DFT results

Q: What does DFT-r2SCAN give for a Ni_Co center in CoTi3Zn2 (space group No. 123) (1 of 4 replaced)?
A: The spin polarization ratio near the Fermi energy is 33.30 %.

Task: estimate the DFT-r2SCAN result for In4IrSc5 (space group No. 123).
Answer: spin polarization ratio near the Fermi energy 3.00 %, G_VRH 46.05 GPa, polycrystalline Young's modulus (Hill) 116.5 GPa, elastic stiffness constant C11 125.0 GPa, elastic stiffness constant C12 53.85 GPa and elastic stiffness constant C13 65.53 GPa

Task: estimate the HSE12 result for a H_i^{0} center in Co3MoRh3Ta (space group No. 187) (24-atom supercell).
Answer: spin polarization ratio near the Fermi energy -17.07 %, total magnetic moment per cell 15.54 μ_B and maximum local spin moment 2.001 μ_B

Q: What does DFT-PBEsol give for an Ir_Cr^{0} center in CrFeIr2 (space group No. 25) (32-atom supercell) (remark: doubtful)?
A: The spin polarization ratio near the Fermi energy is -0.01 %, the total magnetic moment per cell is 1.584 μ_B and the maximum local spin moment is 1.637 μ_B.

Task: estimate the DFT-r2SCAN result for a Fe_Pt center in AgPtY2 (space group No. 123) (1 of 8 replaced).
Answer: spin polarization ratio near the Fermi energy -9.94 %

Task: estimate the SOGGA result for a Va_O^{0} center (next to 2 Hf) in Ba3Hf2O9V (space group No. 164) (30-atom supercell).
Answer: spin polarization ratio near the Fermi energy 76.89 %, total magnetic moment per cell 2.962 μ_B and maximum local spin moment 1.435 μ_B

Q: What does DFT-r2SCAN give for a Ti_i^{0} center in O6ScTi2V (space group No. 146) (40-atom supercell) (remark: doubtful: the cells may be in different spin or electronic states, so their differences needn't come from the stated change)?
A: The spin polarization ratio near the Fermi energy is -66.22 % and the total magnetic moment per cell is 4.003 μ_B.

Task: estimate the LDA (VWN) result for Au3Mn(0001) surface (space group No. 194) (t_film = 11.7 Å) (remark: not the ground state; doubtful).
Answer: spin polarization ratio near the Fermi energy -41.98 %

Q: What does DFT-r2SCAN give for AsFe3(0001) surface (space group No. 194) (t_film = 6.3 Å)?
A: The spin polarization ratio near the Fermi energy is -49.90 % and the maximum local spin moment is 3.054 μ_B.

Task: estimate the DFT-r2SCAN result for the (010) surface of VWGeSi3 (space group Amm2) (6.8 Å film).
Answer: spin polarization ratio near the Fermi energy -29.80 % and maximum local spin moment 1.472 μ_B

Q: What does HISS give for an As_Te center (next to 2 Mn and 1 Ti) in a sheet of MnTe6Ti2 (1 of 18 replaced) (remark: doubtful)?
A: The spin polarization ratio near the Fermi energy is 38.96 % and the total magnetic moment per cell is 9.773 μ_B.

Task: estimate the DFT-r2SCAN result for a Zn_Mn center in IrMn2N (space group No. 187) (1 of 18 replaced) (remark: doubtful).
Answer: spin polarization ratio near the Fermi energy 9.41 % and maximum local spin moment 3.485 μ_B

Q: What does DFT-PBEsol give for Co3Cu3Pt(11-20) surface (space group No. 160) (t_film = 5.1 Å) (remark: doubtful)?
A: The spin polarization ratio near the Fermi energy is -57.27 %.

Task: estimate the OFR2 result for Co4Ga3Mn (space group No. 166) (remark: doubtful: the average over energy may be far from the value at the Fermi level itself, and can even change the other way).
Answer: spin polarization ratio near the Fermi energy 32.37 %

Q: What does r2SCAN+rVV10 give for the (010) surface of PtNi2 (space group Cmcm) (11.0 Å film) (remark: doubtful)?
A: The spin polarization ratio near the Fermi energy is -76.93 %.

Task: estimate the EV93 result for Mn substituting for Zr in Zr4Co7Ge6 (space group Im-3m) (25% Mn).
Answer: spin polarization ratio near the Fermi energy 3.94 % and maximum local spin moment 3.616 μ_B

Task: estimate the DFT-PBEsol result for Te5V (space group No. 63) (remark: doubtful).
Answer: spin polarization ratio near the Fermi energy 51.15 %

Q: What does DFT-r2SCAN give for a (100) film of InPd2Ti2 (roughly 11 angstroms thick, using the ordered phase's crystallographic axes, outermost palladium atoms replaced by silver)?
A: The spin polarization ratio near the Fermi energy is 5.87 % and the maximum local spin moment is 1.232 μ_B.

Task: estimate the DFT-HSE06 result for FeZn2(001) surface (space group No. 63) (t_film = 6.3 Å) (remark: doubtful).
Answer: spin polarization ratio near the Fermi energy -0.51 %

Q: What does r2SCAN+rVV10 give for a Mn_V^{0} center (site 1 of 2) in Mn2O8V3 (space group No. 12) (26-atom supercell)?
A: The spin polarization ratio near the Fermi energy is 98.64 %, the total magnetic moment per cell is 28 μ_B and the maximum local spin moment is 4.239 μ_B.

Q: What does vdW-DF2 give for a Pb_Al center in AlCo2Cu2 (space group No. 166) (1 of 7 replaced)?
A: The spin polarization ratio near the Fermi energy is -35.91 % and the maximum local spin moment is 1.104 μ_B.

Q: What does DFT-r2SCAN give for a Va_As^{0} center (4-fold site) in As2CoLa (space group No. 139) (32-atom supercell)?
A: The spin polarization ratio near the Fermi energy is -22.63 %, the total magnetic moment per cell is 13.87 μ_B and the maximum local spin moment is 1.909 μ_B.

Task: estimate the DFT-PBEsol result for Co4Rh3(11-20) surface (space group No. 166) (t_film = 6.5 Å) (remark: doubtful).
Answer: spin polarization ratio near the Fermi energy -24.01 %

Task: estimate the vdW-DF-cx result for Co2Cu3Ni(11-20) surface (space group No. 156) (t_film = 4.9 Å) (remark: doubtful).
Answer: spin polarization ratio near the Fermi energy -70.04 %